Calculated properties

SG4 predicts that the In2AuPd8(110) surface in C2/m, #12 (slab thickness = 7.7 Å) has a WF of 4.52 eV.
DFT (PBEsol) gives the Nb2SC MAX phase(11-20) surface in P6_3/mmc, #194 (slab thickness = 8.2 Å) a WF of 4.09 eV.
DFT (PBEsol) predicts that a (10-11) thin film of Sn2Mn3 (thickness ≈ 9 Å, Ga substituted for the outermost Sn) (remark: doubtful) has a WF of 4.56 eV.
HSE06 hybrid DFT gives the In3Pd2(100) surface in P4/mbm, #127 (slab thickness = 7.3 Å) a WF of 4.45 eV.
r²SCAN+rVV10 gives a two-dimensional (2D) nanosheet of MoAg2Br6 in R-3, #148 (2L) a WF of 6.37 eV.
rVV10 predicts that the PuSb2(110) surface in Cmce, #64 (slab thickness = 8.6 Å) has a WF of 3.89 eV.
HSE06 hybrid DFT gives the (110) surface of WMo2Co2 in I4mm (4.4 Å film) (remark: doubtful) a WF of 4.84 eV.
DFT (PBEsol) predicts that the CuAgYLa(110) surface in P4mm, #99 (slab thickness = 7.5 Å) has a WF of 3.16 eV.
HSE06 hybrid DFT predicts that the (10-10) surface of PdF3 in P321 (15.6 Å film) has a WF of 8.66 eV.
optB88-vdW gives the AlWTi2(110) surface in P4/mmm, #123 (slab thickness = 9.1 Å) a WF of 4.82 eV.
r²SCAN+SOC predicts that the (001) surface of La3In2Ga2 in C2/m (7.8 Å film) has a WF of 3.18 eV.
vdW-DF3-opt2 predicts that the Al2CuSc3(101) surface in P4/mmm, #123 (slab thickness = 12.3 Å) has a WF of 3.74 eV.
TM predicts that the BiSnIn(11-20) surface in P3m1, #156 (slab thickness = 5.1 Å) (remark: doubtful) has a WF of 3.71 eV.
HISS predicts that the (100) surface of ZrRhAu in I4mm (8.5 Å film) has a WF of 3.83 eV.
DFT-LDA predicts that the (001) surface of VMo2 in I4/mmm (18.4 Å film) has a WF of 4.40 eV.
HSE06 hybrid DFT predicts that the Ni2Pt(100) surface in C2/m, #12 (slab thickness = 15.4 Å) (remark: doubtful: the cells may be in different spin or electronic states, so their differences needn't come from the stated change) has a WF of 4.39 eV.
optB88-vdW predicts that the RhRuZrHf(110) surface in F-43m, #216 (slab thickness = 9.1 Å) has a WF of 4.47 eV.
r2SCAN meta-GGA gives the Al2AuZr2(100) surface in P4/mbm, #127 (slab thickness = 13.1 Å) a WF of 3.78 eV.
DFT (PBEsol) gives the CuAgMg4(100) surface in I422, #97 (slab thickness = 13.0 Å) a WF of 3.50 eV.
DFT (PBEsol) gives the SnAu3Ag(010) surface in C2/c, #15 (slab thickness = 14.8 Å) a WF of 4.96 eV.
HISS+SOC predicts that the AlZn2La3(110) surface in P4/mmm, #123 (slab thickness = 7.8 Å) has a WF of 3.16 eV.
r²SCAN+D3(BJ)+SOC gives the (010) surface of BaPtAuBiSb in P21/m (9.6 Å film) a WF of 3.71 eV.
DFT-LDA predicts that the In3Mg2Ca3(010) surface in Immm, #71 (slab thickness = 9.8 Å) has a WF of 2.60 eV.
DFT (PBEsol) gives the (100) surface of Ag2CuSn in Pmmn (4.6 Å film) a WF of 4.52 eV.
r2SCAN meta-GGA gives a (001) thin film of Al2Ni2Co (around 7 Å in thickness, indices relative to the ordered structure's axes, outermost Ni exchanged for Pt) a WF of 5.38 eV.
r²SCAN+rVV10 gives the AlPd2LaMg(100) surface in P4/nmm, #129 (slab thickness = 10.7 Å) a WF of 3.54 eV.
HSE06 hybrid DFT gives the Pt2SrAs2(010) surface in P2_1/c, #14 (slab thickness = 6.7 Å) a WF of 3.96 eV.
DFT (PBEsol) predicts that the YMg4Ca5(110) surface in P4/mmm, #123 (slab thickness = 10.9 Å) has a WF of 3.01 eV.
HSE06 hybrid DFT gives the CaSr2(110) surface in I4/mmm, #139 (slab thickness = 5.8 Å) a WF of 2.47 eV.
HISS gives the Sc3C(11-20) surface in R-3m, #166 (slab thickness = 6.5 Å) a WF of 2.93 eV.
rMS-RPBEl predicts that the Pd3Ta(100) surface in Pmmn, #59 (slab thickness = 4.5 Å) has a WF of 4.91 eV.
HSE06 hybrid DFT predicts that the (10-10) surface of FeCoNi2 in P-3m1 (4.3 Å film) has a WF of 4.51 eV.